crystal; symmetry; theory; remark; formation energy referenced to the I4/mmm phases of WSi2 and MoSi2 [meV atom⁻¹]
ordered Mo0.5W0.5Si2; Cmmm, No. 65; AM05; doubtful: it includes the strain energy of another functional's geometry; -1.431